First-principles data

rhombohedral cesium hexachlorotungstate(V) (CsWCl6) (No. 148); r²SCAN+U+rVV10; magnetic moment: 0.00 μ_B/atom
Pd12CuAu6 (R-3); r2SCAN; magnetic moment: 0.12 μ_B/atom
Fe3Rh12Al (P4/mmm); r2SCAN; magnetic moment: 0.26 μ_B/atom
orthorhombic indium aluminum selenide InAl4Se7 (No. 31); r²SCAN+rVV10; magnetic moment: 0.00 μ_B/atom
cubic intermetallic TiVMoPt (No. 216); r2SCAN; magnetic moment: 0.25 μ_B/atom
triclinic europium gold oxide Eu3AuO6 (No. 2); r2SCAN; magnetic moment: 1.80 μ_B/atom
orthorhombic intermetallic CoPd6Zn5 (No. 71); r2SCAN; magnetic moment: 0.18 μ_B/atom
KNaRu2O8 (C2/m); r2SCAN; magnetic moment: 0.00 μ_B/atom
trigonal V3Si2O5(OH)4 (No. 157); r²SCAN+U+rVV10; magnetic moment: 0.00 μ_B/atom
cubic cesium thallium technetium chloride Cs2TlTcCl6 (No. 225); r²SCAN+rVV10; magnetic moment: 0.00 μ_B/atom
orthorhombic Ba8Si6Bi (No. 60); r2SCAN; magnetic moment: 0.07 μ_B/atom
monoclinic zinc molybdenum fluoride ZnMoF6 (No. 12); r²SCAN+U; magnetic moment: 0.25 μ_B/atom
monoclinic rubidium sodium plutonium oxide Rb4NaPu3O12 (No. 12); r²SCAN+U; magnetic moment: 0.15 μ_B/atom
UPt (Cmcm); r2SCAN; magnetic moment: 0.00 μ_B/atom; vs measured: saturation moment per atom 0.1 μB (CrB type, approximate, magnetization)
monoclinic magnesium scandium vanadium oxide MgSc2V2O8 (No. 5); r²SCAN+U; magnetic moment: 0.15 μ_B/atom
K5Pa3Te8 (R-3m); r²SCAN+rVV10; magnetic moment: 0.00 μ_B/atom
RbCaVBr6 (P312); r²SCAN+U+rVV10; magnetic moment: 0.22 μ_B/atom
monoclinic scandium plutonium oxide ScPuO5 (No. 15); r²SCAN+U; magnetic moment: 0.00 μ_B/atom
orthorhombic strontium nickel silicide Sr2NiSi (No. 38); r2SCAN; magnetic moment: 0.00 μ_B/atom
monoclinic chromium titanium selenide Cr2TiSe6 (No. 12); r²SCAN+rVV10; magnetic moment: 0.55 μ_B/atom
tetragonal intermetallic FeRu2Rh9 (No. 123); r2SCAN; magnetic moment: 0.00 μ_B/atom
tetragonal lanthanum nickel rhodium germanide La2NiRh3Ge4 (No. 115); r2SCAN; magnetic moment: 0.00 μ_B/atom
Gd6IrCl10 (P-1); r²SCAN+rVV10; magnetic moment: 0.00 μ_B/atom
monoclinic intermetallic Ni2Rh3Cu (No. 15); r2SCAN; magnetic moment: 0.67 μ_B/atom
tetragonal rubidium copper cadmium fluoride Rb2CuCdF6 (No. 123); r2SCAN; magnetic moment: 0.00 μ_B/atom
triclinic C17H11Cl2CuHgN5 (No. 2); r²SCAN+rVV10; magnetic moment: 0.00 μ_B/atom
yaroshevskite (Cu9V4O18Cl2); r²SCAN+U; magnetic moment: 0.09 μ_B/atom
orthorhombic intermetallic YbNiAl2 (No. 63); r2SCAN; magnetic moment: 0.00 μ_B/atom
orthorhombic Ba2CuTeS5 (No. 36); r²SCAN+rVV10; magnetic moment: 0.00 μ_B/atom
monoclinic Ag3(PO4)2 (No. 14); r2SCAN; magnetic moment: 0.00 μ_B/atom
tetragonal intermetallic Y5ZnIn4 (No. 123); r2SCAN; magnetic moment: 0.00 μ_B/atom
monoclinic lead uranium sulfide PbU2S5 (No. 14); r2SCAN; magnetic moment: 0.50 μ_B/atom